DFT results

Crystal & Symmetry & Functional & Remark & E$_{mix}$ (ref. TiCo$_2$ and TiIr$_2$, both Fd-3m) [meV atom⁻¹] \\
\hline
Ti2CoIr3 & R-3m & LDA & doubtful: it includes the strain energy of another functional's geometry & -92.04 \\